compound & symmetry & case & theory & formation energy [eV] \\
\hline
WTaSe₄ & P6̄m2 & Va_Se⁰ defect (next to 3 Ta), 24-atom supercell, referenced to the pure elements & PBE+D3(BJ) & 2.93 \\